Simulation summary

CaScMgPt2 in I-4m2 by DFT-r2SCAN → bulk elastic modulus 87 GPa
V12PdGa3 in Pmmm by DFT-r2SCAN → avg. Bader vol. (V) 12.2 Å3, avg. Bader vol. (Pd) 20.1 Å3, avg. Bader vol. (Ga) 17.4 Å3
BaPuO4 in Pbcm by r2SCAN+U → occupation n_5p per Ba atom 5.9, centre of gravity of the occupied Ba 5p states with respect to the top of the valence band -11.04 eV, occupation n_6d per Pu atom 1.6, centre of gravity of the occupied Pu 6d states with respect to the top of the valence band -3.69 eV, occupation n_5f per Pu atom 4.8, centre of gravity of the occupied Pu 5f states with respect to the top of the valence band -2.05 eV
EuYIn2 in P4/mmm by DFT-r2SCAN → Vzz(In) 0.68 ×10²¹ V/m², (Vxx − Vyy)/Vzz at the In site 0.26, In NQCC (absolute value) 12.7 MHz, position of the highest-frequency peak in the indium NQR spectrum 2.11 MHz
Ca2NpVO6 in P21/c by DFT-r2SCAN → magnetic moment at the Np site 1.98 Bohr magnetons, magnetic moment at the V site 1.38 Bohr magnetons
Zn3TeS2 in Cc by DFT-r2SCAN → B/G 2.09, longitudinal sound velocity vL 4.74 km/s, transverse wave speed cT 2.56 km/s, average sound velocity 2.86 km/s, characteristic Debye temperature Θ 303 K, κ_min 0.69 W/m·K
HfFeCo in Imma by DFT-r2SCAN → wavelength of the dip in R(λ) 400 nm, dip reflectivity R_dip 53 %
Zn4V2O9 in P-3c1 by DFT-HSE06 → calculated Eg 2.84 eV